Simulation summary

[MACE-MPA-0 (machine-learned potential)] Cd4HgZnTe6 in P3m1: elastic constant C44 = 10.65 GPa, Poisson's ratio from the Hill-averaged bulk and shear moduli = 0.338, longitudinal wave speed c_L in a polycrystal = 2.998 km/s, transverse sound velocity v_t of the polycrystalline aggregate = 1.485 km/s, Debye temperature from elastic constants = 150.8 K
[PBEsol] Nb7Pt in P4/mmm: elastic constant C44 = 65.39 GPa, Poisson's ratio from the Hill-averaged bulk and shear moduli = 0.343, longitudinal wave speed c_L in a polycrystal = 5.383 km/s, transverse sound velocity v_t of the polycrystalline aggregate = 2.629 km/s, Debye temperature from elastic constants = 340.9 K
[PET-OMAD-S (machine-learned potential)] SrNbNO2 in P4mm: elastic constant C44 = 71.51 GPa, Poisson's ratio from the Hill-averaged bulk and shear moduli = 0.262, longitudinal wave speed c_L in a polycrystal = 5.752 km/s, transverse sound velocity v_t of the polycrystalline aggregate = 3.265 km/s, Debye temperature from elastic constants = 453.1 K
[PET-MAD-S 1.6 (machine-learned potential)] KZnSH in R-3m: elastic constant C44 = 26.73 GPa, Poisson's ratio from the Hill-averaged bulk and shear moduli = 0.241, longitudinal wave speed c_L in a polycrystal = 4.749 km/s, transverse sound velocity v_t of the polycrystalline aggregate = 2.773 km/s, Debye temperature from elastic constants = 340.3 K